Calculated properties

Q: What does r2SCAN+rVV10 give for single Pb atom on free-standing monolayer 1H-MoTe2 with one Te of the top layer substituted by O (relaxed adsorption geometry, approach from above, periodic sheet of 63 atoms)?
A: The ε_HOMO relative to E_vac on the atom's side is -4.08 eV and the lowest unoccupied level relative to vacuum on the atom side is -3.72 eV.

Q: What does r2SCAN-D4/SMD//B3LYP-D4 give for the aqueous oxidation of the Ge-Ge bond of GeH(OH)2-GeH3 (a cluster model of germanium) by H2O2 with HF (3 further explicit waters, etchant at 1 mol/L, its parts already together, an alternative to the lowest path found, multistep oxidation) (remark: this method missed its lab check; ωB97M-V's barriers for Ge and SiGe are far above those from measured etch rates)?
A: The Gibbs free energy of activation ΔG‡ at 25 °C for the greatest climb from the reactants or any previously reached minimum is 91.7 kJ/mol.